DFT results

Q: What does HSE06 ΔSCF on r2SCAN geometries give for an In atom (neighbours O at 2.06, 2.09, 2.30, 2.35 and 2.38 Å; H at 1.92 Å; nearest metal Zn at 3.14 Å; 1.92 Å from the defect) at an O vacancy holding two H (charge +2; as one H on metal and a hydroxyl; the missing O was bonded to 2 In and 1 Zn; nearest metals In at 2.1 Å, In at 2.1 Å, Zn at 2.6 Å, Zn at 3.6 Å and Zn at 3.6 Å) in underdense amorphous InGaZnO4 of density 5.53 g/cm³ (remark: not checked against measurements; a learned potential made the glass; without the cell's charged background, about 0.2 eV higher per unit of positive charge)?
A: The ΔEB(In 3d) with respect to the pristine-film In average is 0.19 eV.

Q: What does r2SCAN+rVV10 give for the ligand transfer O* + MoF6 → O-MoF5* + F*, which hands F to a top Al atom (originally bonded to 3 O) on bare (0001) surface of α-Al2O3 (in-plane supercell area: 1.37 nm2)?
A: The ZPE correction to the activation energy from the adsorbed state is -0.02 eV, the ZPE correction to the transition-state energy (vs. separated reactants) is 0.01 eV and the change in zero-point energy on adsorption, before reaction is 0.03 eV.

Q: What does r2SCAN + Boltzmann transport with a constant mean free path give for YPtSn [Pnma, orthorhombic] (at the r2SCAN equilibrium geometry, lattice constants ordered b < a < c) (remark: not checked against measurements)?
A: The transverse Lorentz-force magnetoresistance Δρ/ρ (mean over three axes, B × MFP = 100 T nm) is 2.4 %, the transverse Lorentz-force magnetoresistance Δρ/ρ (mean over three axes, B × MFP = 1000 T nm) is 53 %, the orbital contribution to the longitudinal magnetoresistance at Bλ = 100 T nm, averaged over x, y and z is 1.4 % and the orbital contribution to the longitudinal magnetoresistance at Bλ = 1000 T nm, averaged over x, y and z is 27 %.

Q: What does DFT-r2SCAN give for one O atom captured by the N monovacancy in Ta2N [P-31m, trigonal] (energetically preferred site on the N sublattice) (remark: not checked against measurements)?
A: The log₁₀(N_vac/N_host) for a trapped O fraction of 0.5 at T = 100 °C is -25.8, the log₁₀(N_vac/N_host) for a trapped O fraction of 0.5 at T = 400 °C is -14.5 and the log₁₀(N_vac/N_host) for a trapped O fraction of 0.5 at T = 800 °C is -9.3.

Task: estimate the B3LYP-D4/C-PCM result for the Si-N cleavage reaction in silicon nitride wet etching by aqueous H2F3⁻ (model cluster Si(NH2)3-NHSiH3) (plus 3 explicit H2O, etchant conc. 1 M, proceeding associatively) (remark: this method missed its lab check; probably overstates the barrier, as another protonated group would leave first; ωB97M-V's Si-N barriers are far below those from measured etch rates).
Answer: Gibbs free energy at 25 °C of the upper point relative to the lower point (points taken from the ωB97M-V barrier) 32.5 kJ mol⁻¹

Q: What does HSE06 on r2SCAN+rVV10 geometries give for wz-Al0.75Sc0.25N:Ca,Zr with 4.17% Ca and 4.17% Zr as percentages of all cation sites (stress-free, one Al32Sc12Zr2Ca2N48 SQS, most favourable unconstrained ferroelectric reversal path identified in a cell of 48 f.u.) (remark: not checked against measurements)?
A: The ΔEsw (switching barrier) is 61.1 meV per formula unit.

Q: What does PBE0-D3(BJ) give for the gas-phase reaction Te(CF3)Cl → TeCl + CF3?
A: The Te-L bond length in the reactant (L = leaving ligand, bound through C) is 2.179 Å, the total Wiberg-Mayer bond index to the leaving ligand is 0.88, the relaxed stretching force constant of the bond being broken is 198 N/m, the total Bader charge of the departing ligand in the reactant complex is -0.30 e and the De to unrelaxed fragments is 229 kJ mol⁻¹.

Task: estimate the scalar-relativistic MP2 result for an isolated pair of neutral O and Nb atoms (lowest electronic state found, classical scattering by the repulsive part of the potential, by centre-of-mass energy) (remark: not checked against measurements).
Answer: diffusion cross section at 100 eV 2.50 Å², diffusion cross section at 300 eV 1.58 Å² and diffusion cross section at 1000 eV 0.792 Å²

Q: What does detailed balance with unit sticking on optB88-vdW//rev-vdW-DF2 give for chd adsorbed on Si/Ti-terminated C54-TiSi2(131) (axes a < b < c) (chd: 1,3-cyclohexadiene) (remark: the same calculation in rev-vdW-DF2 missed its lab check on binding energies)?
A: The base-10 logarithm of the desorption rate constant in s⁻¹ at 200 °C is -0.8, the base-10 logarithm of the desorption rate constant in s⁻¹ at 300 °C is 2.5 and the base-10 logarithm of the desorption rate constant in s⁻¹ at 400 °C is 4.7.

Task: estimate the scalar-relativistic r2SCAN result for an isolated pair of neutral H and Rh atoms (lowest electronic state found, relative to the separate atoms) (remark: not checked against measurements).
Answer: interaction energy at a separation of 0.6 Å 56.76 eV, interaction energy at a separation of 0.7 Å 30.81 eV, interaction energy at a separation of 0.8 Å 16.51 eV, interaction energy at a separation of 0.9 Å 8.257 eV, interaction energy at a separation of 1 Å 3.340 eV and interaction energy at a separation of 1.1 Å 0.387 eV

Q: What does DFT-r2SCAN give for the Σ49 (853)[-111] symmetric tilt grain boundary in bcc W (remark: not checked against measurements)?
A: The work of separation (W_sep) is 5.12 J/m^2.

Task: estimate the RPBE//rev-vdW-DF2 result for the reaction HF* → F* + H* on Si-terminated Mo3Si(110) (remark: not checked against measurements).
Answer: ΔE_rxn (species adsorbed separately) -0.93 eV

Task: estimate the transition-state theory on optB88-vdW//r2SCAN+rVV10 (no better than guessing on published processes) result for the initial uptake of bis(cyclopentadienyl)dihydridomolybdenum with no inhibitor on amorphous Si3N4 film surface (4.3 NH2/nm² and 4.3 NH/nm²) against amorphous SiO2 film surface (4.1 OH/nm²) (p_precursor = 10 Pa) (remark: r2SCAN+rVV10 missed its lab check on sticking probabilities; first steps on ideal surfaces, not a film's selectivity; one patch of a glass that a learned potential made; the limits are for a further step that takes 1 s or no time; the slab has a lower form; this approach missed its lab check on selectivity; uptake on SiO2 may be too high).
Answer: lower bound on log10 of the Si3N4:SiO2 uptake-rate ratio at 150 °C -18.5, lower bound on log10 of the Si3N4:SiO2 uptake-rate ratio at 250 °C -14.9, upper-bound log10 uptake-rate ratio Si3N4/SiO2 at 150 °C -15.6 and upper-bound log10 uptake-rate ratio Si3N4/SiO2 at 250 °C -12.8

Task: estimate the ωB97M-V/SMD//B3LYP-D4 result for acid hydrolysis of the Si–O bond in the low-k organosilicate cluster model Si(CH3)(OH)2-OSi(OH)3 by aqueous H3O⁺ (plus 3 explicit H2O, etchant conc. 1 M, proceeding associatively) (remark: this method missed its lab check; the change with temperature is unreliable; probably too high, as the hydronium must stay beside the bond).
Answer: effective activation Gibbs energy at 80 °C (maximum rise above the lowest preceding minimum, reactants included) 108.8 kJ mol⁻¹, log10(k_Eyring/s⁻¹) per bond at 80 °C with 1 mol/L etchant -3.2, effective activation Gibbs energy at 160 °C (maximum rise above the lowest preceding minimum, reactants included) 125.5 kJ mol⁻¹ and log10(k_Eyring/s⁻¹) per bond at 160 °C with 1 mol/L etchant -2.2

Q: What does DFT-r2SCAN give for an In atom (bonded to 5 O and 1 H; to 5 O without the defect; 2.14 Å from the defect) at interstitial H (charge -1; as H on metal; nearest metals Ga at 1.6 Å, In at 2.1 Å, Ga at 2.9 Å, Ga at 3.3 Å and Ga at 3.7 Å) in amorphous In-Ga-Zn oxide (In:Ga:Zn = 2:1:1) (remark: not checked against measurements; a learned potential made the glass; usually not the lowest form at this charge; includes a lasting rearrangement of the glass; without the cell's charged background, about 0.2 eV higher per unit of positive charge; with the core hole its sign may differ)?
A: The initial-state chemical shift of the In 1s binding energy from its mean in the defect-free film is 0.27 eV and the initial-state In 1s core-level shift (CLS) from the same atom's binding energy in the pristine structure is -0.04 eV.

Q: What does PBEsol (partly with r2SCAN force constants) + T-matrix and Boltzmann transport give for a substitutional boron impurity at the beryllium site in bromellite (BeO) (q = +1, n_def = 1 × 10²⁰ cm⁻³, no scattering by free carriers) (remark: the same calculation in r2SCAN missed its lab check on dopants that give free carriers)?
A: The average phonon-defect relaxation rate 1/τ at 3 THz, mass mismatch only is 0.0021 ns⁻¹, the average phonon-defect relaxation rate 1/τ at 4 THz, mass mismatch only is 0.0068 ns⁻¹, the average phonon-defect relaxation rate 1/τ at 6 THz, mass mismatch only is 0.038 ns⁻¹, the average phonon-defect relaxation rate 1/τ at 8 THz, mass mismatch only is 0.15 ns⁻¹, the average phonon-defect relaxation rate 1/τ at 12 THz, mass mismatch only is 1.0 ns⁻¹ and the average phonon-defect relaxation rate 1/τ at 16 THz, mass mismatch only is 0.97 ns⁻¹.